Calculated properties

Calculations on the F-As pair (F<sub>i</sub>–As<sub>Si</sub>) in low quartz (SiO<sub>2</sub>) (charge +1, spin 1/2, about C1 symmetry, nucleus: O with 2 Si at 1.59 to 1.61 Å, 4.11 Å from the atom with the most spin) with r²SCAN on HSE06 geometries yield a ¹⁷O quadrupolar coupling constant C<sub>Q</sub> of -4.87 MHz and a local spin population from Voronoi analysis of 0.017 electrons.